Simulation summary

formula, space group, case, functional, remark, maximum zone-center phonon frequency (no LO-TO splitting) [cm⁻¹]
Hf2N2S, P6_3/mmc, -, r²SCAN, without LO-TO splitting, 644
PtSnTe3S, P3m1, +0.5% uniaxial strain along [11-20], r2SCAN+D3(BJ), without LO-TO splitting, 249
BaS3 (barium trisulfide), Aea2, -, PBEsol, without LO-TO splitting, 470
ordered Ge0.6Si0.4, I4_1/amd, -, HISS, without LO-TO splitting, 498